gaseous AlCl2(NiPr2)⁻, doublet, anion of: dichloro(diisopropylamido)aluminium; ωB97X-D3(BJ); maximum Hirshfeld spin population ρ$_s$(Cl) 0.08; Hirshfeld spin population on the diisopropylamido ligand 0.12
gaseous WCl4(NH2)⁻, triplet, anion of: amidotetrachlorotungsten; ωB97X-D3(BJ); maximum Hirshfeld spin population ρ$_s$(Cl) 0.11; Hirshfeld ρ$_{spin}$(NH2) 0.04
gaseous MoCl2(OEt)⁻, quintet, anion of: dichloro(ethoxo)molybdenum; ωB97X-D3(BJ); maximum Hirshfeld spin population ρ$_s$(Cl) 0.14; ethoxy group spin population (Hirshfeld) 0.17
gaseous AlCl2(OH)⁻, doublet, anion of: dichloro(hydroxo)aluminium; ωB97X-D3(BJ); maximum Hirshfeld spin population ρ$_s$(Cl) 0.09; Hirshfeld spin on the coordinated OH group 0.06